Calculated properties

compound; symmetry; case; method; result
Ta3Nb3AsP5; P1; Ti substituting for Ta (next to 4 As and 2 P), 1 in 12; PBEsol; substitutional energy -0.48 eV
ZrTaW₂C₄; P2₁/m; -; r²SCAN+D3(BJ)+SOC; DOS within ~0.4 eV of EF 0.235 states/eV per atom
HgGeSb2; I-42d; -; LDA; calculated E_gap 0.00 eV
K₃Rb₂AuO₂Te; P-4m2; -; HSE06; "ρ 3.733 g cm⁻³; ⟨dNN⟩ 2.606 angstrom; cell parameter a 5.563 angstrom; unit-cell edge length c 9.269 angstrom; average nearest-neighbor distance around K (CN = 2) 2.741 angstrom; average nearest-neighbor distance around Rb (CN = 2) 2.788 angstrom"